DFT results

Crystal  Symmetry  System  Method  Remark  Result
baddeleyite (ZrO2)  -  pair made of Y on the Zr site and N on the O site, charge -1, spin 1/2, on the O site with 4 Zr at a mean 2.21 Å, about C1 symmetry, nucleus: O with 3 Zr at 2.05 to 2.17 Å, 2.85 Å from the atom with the most spin  DD-PBE0 on HSE06 geometries  this charge is never the stable one  isotropic ¹⁷O HFCC -6.56 MHz; ¹⁷O dipolar hyperfine coupling T (A∥ = a_iso + 2T) -5.02 MHz; e²qQ/h for ¹⁷O -0.60 MHz; integrated spin magnetization in the atom's Voronoi volume 0.029 electrons
monoclinic HfO2  P21/c  In on Hf's site next to interstitial H, charge +1, spin 1/2, about C1 symmetry, nucleus: O with 3 Hf at 2.09 to 2.14 Å and 1 O at 2.32 Å, 2.32 Å from the atom with the most spin  PBEsol on HSE06 geometries  -  isotropic ¹⁷O HFCC -29.8 MHz; ¹⁷O dipolar hyperfine coupling T (A∥ = a_iso + 2T) -48.3 MHz; e²qQ/h for ¹⁷O -4.63 MHz; integrated spin magnetization in the atom's Voronoi volume 0.311 electrons
hexagonal GeO2  -  pair made of Y on the Ge site and N on the O site, charge +1, spin 1/2, about C1 symmetry, nucleus: O with 1 Ge at 1.70 Å and 1 Y at 2.05 Å, 3.3 Å from the atom with the most spin  r2SCAN on HSE06 geometries  a lower, rearranged state exists; in a test radical the isotropic part was over 25% off the all-electron value  isotropic ¹⁷O HFCC -1.60 MHz; ¹⁷O dipolar hyperfine coupling T (A∥ = a_iso + 2T) -2.03 MHz
wurtzite ZnO  P63mc  Te on O's site, charge +1, spin 1/2, about C1 symmetry, nucleus: O with 4 Zn at 1.94 to 2.00 Å, 3.37 Å from the atom with the most spin  PBEsol on HSE06 geometries  -  isotropic ¹⁷O HFCC -13.6 MHz; ¹⁷O dipolar hyperfine coupling T (A∥ = a_iso + 2T) -10.2 MHz; e²qQ/h for ¹⁷O -0.89 MHz; integrated spin magnetization in the atom's Voronoi volume 0.066 electrons
hexagonal La2O3  -  Ni on the La site, charge -2, spin 1/2, about C1 symmetry, nucleus: O with 1 Ni at 2.10 Å and 5 La at 2.58 to 2.84 Å, 2.1 Å from the atom with the most spin  HSE06  -  isotropic ¹⁷O HFCC -29.4 MHz; ¹⁷O dipolar hyperfine coupling T (A∥ = a_iso + 2T) -7.61 MHz; e²qQ/h for ¹⁷O -1.56 MHz; EFG asymmetry parameter η 0.15; integrated spin magnetization in the atom's Voronoi volume 0.038 electrons; site-projected net spin of s character (PAW sphere) 0.004 electrons
sapphire (Al2O3)  -  pair made of Zn on the Al site and Zn on the Al site, charge +1, spin 3/2, about C1 symmetry, nucleus: O with 3 Al at 1.85 to 1.97 Å and 1 Zn at 2.07 Å, 2.69 Å from the atom with the most spin  HSE06  the ground state is unsure  isotropic ¹⁷O HFCC -8.93 MHz; ¹⁷O dipolar hyperfine coupling T (A∥ = a_iso + 2T) -11.7 MHz; e²qQ/h for ¹⁷O -4.01 MHz; EFG asymmetry parameter η 0.81; integrated spin magnetization in the atom's Voronoi volume 0.212 electrons; site-projected net spin of s character (PAW sphere) 0.005 electrons
periclase (MgO)  -  pair made of Li on the Mg site and Li on the Mg site, charge -1, spin 1/2, about C2v symmetry, nucleus: O with 6 Mg at 2.10 to 2.17 Å, 2.78 Å from the atom with the most spin  DD-PBE0 on HSE06 geometries  HSE06, which gave the structure, may spread the hole too far  isotropic ¹⁷O HFCC -14.2 MHz; ¹⁷O dipolar hyperfine coupling T (A∥ = a_iso + 2T) -15.5 MHz; e²qQ/h for ¹⁷O -1.96 MHz; integrated spin magnetization in the atom's Voronoi volume 0.088 electrons
alpha-quartz SiO2  -  Hg on the Si site, charge +1, spin 3/2, about C1 symmetry, nucleus: O with 2 Si at 1.60 to 1.62 Å, 2.54 Å from the atom with the most spin  HSE06  a lower, rearranged state exists; the ground state is unsure  isotropic ¹⁷O HFCC -6.19 MHz; ¹⁷O dipolar hyperfine coupling T (A∥ = a_iso + 2T) -1.99 MHz; e²qQ/h for ¹⁷O -5.26 MHz; EFG asymmetry parameter η 0.28; integrated spin magnetization in the atom's Voronoi volume 0.032 electrons; site-projected net spin of s character (PAW sphere) 0.002 electrons
beta-Ga2O3  C2/m  Fe on Ga's site next to Mg on Ga's site, charge -1, spin 5/2, on the Ga site with 6 O at a mean 2.00 Å and the Ga site with 6 O at a mean 2.00 Å, about C1 symmetry, nucleus: O with 3 Ga at 1.85 to 2.09 Å and 1 Fe at 2.07 Å, 2.07 Å from the atom with the most spin  PBEsol on HSE06 geometries  -  isotropic ¹⁷O HFCC -10.0 MHz; ¹⁷O dipolar hyperfine coupling T (A∥ = a_iso + 2T) -3.01 MHz; e²qQ/h for ¹⁷O -2.78 MHz; integrated spin magnetization in the atom's Voronoi volume 0.099 electrons
Hf1 O4 Zr1  Pc, monoclinic  pair made of interstitial O and Ta on the Hf site, polar orthorhombic phase, Hf and Zr in alternate (001) planes, charge -2, spin 1/2, about C1 symmetry, nucleus: O with 2 Zr at 2.01 to 2.17 Å and 1 Ta at 2.10 Å, 2.1 Å from the atom with the most spin  DD-PBE0 on HSE06 geometries  -  isotropic ¹⁷O HFCC 1.13 MHz; ¹⁷O dipolar hyperfine coupling T (A∥ = a_iso + 2T) -4.52 MHz; e²qQ/h for ¹⁷O 2.48 MHz; integrated spin magnetization in the atom's Voronoi volume 0.043 electrons
rutile TiO2  P42/mnm, tetragonal  pair made of the H interstitial and Mg on the Ti site, charge 0, spin 1/2, about C1 symmetry, nucleus: O with 3 Ti at 1.93 to 1.99 Å, 2.72 Å from the atom with the most spin  HSE06  this charge is never the stable one  isotropic ¹⁷O HFCC -7.97 MHz; ¹⁷O dipolar hyperfine coupling T (A∥ = a_iso + 2T) -5.49 MHz; e²qQ/h for ¹⁷O 1.87 MHz; EFG asymmetry parameter η 0.85; integrated spin magnetization in the atom's Voronoi volume 0.030 electrons; site-projected net spin of s character (PAW sphere) 0.001 electrons
hafnon (HfSiO4)  -  Ge on the Hf site, charge +1, spin 1/2, about C1 symmetry, nucleus: O with 1 Si at 1.64 Å and 2 Hf at 2.15 to 2.24 Å, 2.53 Å from the atom with the most spin  DD-PBE0 on HSE06 geometries  -  isotropic ¹⁷O HFCC -18.4 MHz; ¹⁷O dipolar hyperfine coupling T (A∥ = a_iso + 2T) -18.4 MHz; e²qQ/h for ¹⁷O 2.20 MHz; integrated spin magnetization in the atom's Voronoi volume 0.104 electrons
zinc-blende InP  F-43m  O on P's site next to S on P's site, charge +1, spin 1/2, about Cs symmetry, nucleus: O with 4 In at 2.30 to 2.31 Å, part of the defect, 2.31 Å from the atom with the most spin  PBEsol on HSE06 geometries  this charge is never the stable one  isotropic ¹⁷O HFCC -278 MHz; ¹⁷O dipolar hyperfine coupling T (A∥ = a_iso + 2T) -1.33 MHz; e²qQ/h for ¹⁷O -0.23 MHz; integrated spin magnetization in the atom's Voronoi volume 0.098 electrons
rutile SnO2  -  Au on the Sn site, charge 0, spin 1/2, about C2h symmetry, nucleus: O with 1 Au at 2.03 Å and 2 Sn at 2.07 to 2.10 Å, 2.03 Å from the atom with the most spin, mean of 2 alike  DD-PBE0 on HSE06 geometries  -  isotropic ¹⁷O HFCC -16.4 MHz; ¹⁷O dipolar hyperfine coupling T (A∥ = a_iso + 2T) -5.57 MHz; e²qQ/h for ¹⁷O 9.29 MHz; integrated spin magnetization in the atom's Voronoi volume 0.030 electrons
cubic Y2O3  Ia-3  vanadium (V, which isn't a vacancy) on Y's site, charge -1, spin 3/2, on the Y site with 6 O at a mean 2.28 Å, about S6 symmetry, nucleus: O with 3 Y at 2.22 to 2.28 Å and 1 V at 2.27 Å, 2.27 Å from the atom with the most spin, mean of 6 alike  DD-PBE0 on HSE06 geometries  -  isotropic ¹⁷O HFCC 1.20 MHz; ¹⁷O dipolar hyperfine coupling T (A∥ = a_iso + 2T) 0.67 MHz; e²qQ/h for ¹⁷O -1.74 MHz; integrated spin magnetization in the atom's Voronoi volume 0.033 electrons